Computed values

We ran r2SCAN+SOC on the (010) facet of scandium hafnium nitride Sc4HfN5 (space group Immm) (6.7 Å thick film) (remark: doubtful) and found that its work function Φ is 2.16 eV.
When the (10-10) surface of BaRh2Sb (space group R-3m) (5.2 Å film) is calculated with r2SCAN, the work function Φ is 2.61 eV.
We ran HSE06 on a (001) film of Ir6NiGa5 (about 13 Å thick ({110} on the underlying cubic axes), with In for the outermost Ga) (remark: doubtful) and found that its work function Φ is 4.71 eV.
We ran r2SCAN+rVV10 on the (110) surface of NbCr (space group Pm-3m) (8.7 Å film) and found that its work function Φ is 4.64 eV.
When the (10-10) surface of FeCo5 (space group P-3m1) (6.8 Å film) is calculated with HSE06 (remark: doubtful: the cells may differ in a second way, such as a distortion that only some of them made, so their differences needn't come from the stated change), the work function Φ is 4.85 eV.
When a (110) thin film of gallium aluminum germanide GaAlGe (thickness: approx. 11 Å, indexing: ordered cell, substitution: In for outermost Al) is calculated with WC, the work function Φ is 4.07 eV.
When the (101) facet of Hf-Ru compound Hf2Ru (space group P4/mmm) (12.3 Å thick film) is calculated with r2SCAN+SOC, the work function Φ is 3.83 eV.
We ran PBEsol on the (010) facet of zirconium tantalum carbide ZrTa2C3 (space group C2/c) (9.6 Å thick film) and found that its work function Φ is 3.45 eV.
We ran PBEsol on the (010) facet of Y-Pt-Ga compound Y2PtGa2 (space group C2/m) (8.5 Å thick film) (remark: doubtful: the cells may differ in a second way, such as a distortion that only some of them made, so their differences needn't come from the stated change) and found that its work function Φ is 3.83 eV.
We ran TM on the (100) ordered Sn0.4Si0.2Ge0.4 surface (space group C2/m) (9.4 Å thick film) and found that its work function Φ is 4.18 eV.
When the (11-20) surface of Zr4CN3 (space group P-3m1) (8.0 Å film) is calculated with r2SCAN+D3(BJ)-ATM, the work function Φ is 3.62 eV.
When the (001) facet of Ni-In-Sn compound Ni8InSn2 (space group Immm) (16.4 Å thick film) is calculated with r2SCAN, the work function Φ is 4.62 eV.
We ran PBEsol on the (010) facet of Ti-W compound TiW3 (space group Immm) (4.4 Å thick film) and found that its work function Φ is 4.63 eV.
We ran HSEsol on the (10-10) facet of strontium platinum copper silicide SrPt2CuSi2 (space group P-3m1) (7.2 Å thick film) and found that its work function Φ is 4.35 eV.
We ran PBEsol on the (110) facet of Nb-W-Mo compound Nb2W2Mo (space group Fmm2) (5.2 Å thick film) and found that its work function Φ is 4.11 eV.
We ran LDA on the (010) facet of Zr-Co compound Zr4Co (space group Ibam) (18.9 Å thick film) and found that its work function Φ is 2.88 eV.